DFT results

* monoclinic HfO2 in P21/c, In on Hf's site next to interstitial Cu, charge +1, spin 1/2, about C1 symmetry, nucleus: O with 1 Cu at 1.90 Å, 2 Hf at 2.09 to 2.17 Å and 1 In at 2.25 Å, 1.9 Å from the atom with the most spin: PBEsol on HSE06 geometries isotropic ¹⁷O hyperfine coupling a -27.6 MHz, axial ¹⁷O hyperfine coupling b (A∥ = a + 2b) -19.2 MHz, quadrupole coupling eQVzz/h of ¹⁷O -3.54 MHz, net spin on the atom (in its Voronoi cell) 0.115 electrons
* α-quartz silicon dioxide, aluminum substitutional on silicon neighboring a sulfur substitutional on oxygen, charge 0, spin 1/2, about C1 symmetry, nucleus: O with 2 Si at 1.61 to 1.62 Å, 3.36 Å from the atom with the most spin: HSE isotropic ¹⁷O hyperfine coupling a -4.85 MHz, axial ¹⁷O hyperfine coupling b (A∥ = a + 2b) -1.47 MHz, quadrupole coupling eQVzz/h of ¹⁷O -5.33 MHz, field-gradient asymmetry η 0.31, net spin on the atom (in its Voronoi cell) 0.012 electrons, net s spin on the atom (in its PAW sphere) 0.001 electrons